First-principles data

- rhombohedral Cd2Zn3Se4Te [R3m, rhombohedral], same cell size and shape as Mg2Zn3Se4Te: DFT-HSE06 calculated E_g 0.83 eV
- trigonal La5YO9 [P3m1, trigonal]: DFT-HSE06 calculated E_g 5.34 eV